Compound; Space group; System; Method; Average Mössbauer isomer shift (IS) referenced to CaSnO3 or SnO2 [mm/s]
CrSnSe2; P1; 119Sn Mössbauer spectrum; r²SCAN; 3.36
tetragonal Sn2SbSe; P4mm, #99; 119Sn Mössbauer spectrum; r²SCAN+rVV10; 3.01
triclinic SnS; P-1, #2; 119Sn Mössbauer spectrum; r²SCAN+rVV10; 3.33
orthorhombic La3Sn4; Cmcm, #63; 119Sn Mössbauer spectrum; r²SCAN; 2.10
tetragonal CeRu4Sn6; I-42m, #121; 119Sn Mössbauer spectrum; r²SCAN; 1.88
Y3Ru2Sn7; Cmmm; 119Sn Mössbauer spectrum; r²SCAN; 1.99
LaPdSn3; I4mm; 119Sn Mössbauer spectrum; r²SCAN; 2.12
monoclinic ZnSn3(P2O7)2; P21/c, #14; 119Sn Mössbauer spectrum; r²SCAN; 3.45
Sn4Sb2P; R-3m; 119Sn Mössbauer spectrum; r²SCAN+rVV10; 2.72
tetragonal Mg4Sn5; I4/mmm, #139; 119Sn Mössbauer spectrum; r²SCAN; 2.64
YFe6Sn6; Immm; 119Sn Mössbauer spectrum; r²SCAN; 1.77
tetragonal Ca4AlSn3; I4/mcm, #140; 119Sn Mössbauer spectrum; r²SCAN; 1.87
SrPtAuSn2; P4/nmm; 119Sn Mössbauer spectrum; r²SCAN; 1.78
rhombohedral Au6Sn12Ge; R-3, #148; 119Sn Mössbauer spectrum; r²SCAN; 2.52
tetragonal Ba2Pd3Sn4Ge; P-4m2, #115; 119Sn Mössbauer spectrum; r²SCAN; 2.03
trigonal Zr3NbSn2C2; P3m1, #156; 119Sn Mössbauer spectrum; r²SCAN; 2.03
tetragonal Ba2Au3AlSn4; P-4m2, #115; 119Sn Mössbauer spectrum; r²SCAN; 2.04
orthorhombic CuTiSn2S5; Cmc21, #36; 119Sn Mössbauer spectrum; r²SCAN+rVV10; 3.15
monoclinic CsRb3Hg2Sn2; Pm, #6; 119Sn Mössbauer spectrum; r²SCAN; 2.11
orthorhombic MgIn6Sn5; Cmmm, #65; 119Sn Mössbauer spectrum; r²SCAN; 2.86
tetragonal Ca2AgSn8; P4/mmm, #123; 119Sn Mössbauer spectrum; r²SCAN; 2.64
tetragonal SrAg2Sn2; P4/nmm, #129; 119Sn Mössbauer spectrum; r²SCAN; 2.07
MgSn2Te3; Fddd; 119Sn Mössbauer spectrum; r²SCAN+rVV10; 3.60
tetragonal ZrTiCu2Sn4; P4mm, #99; 119Sn Mössbauer spectrum; r²SCAN; 1.87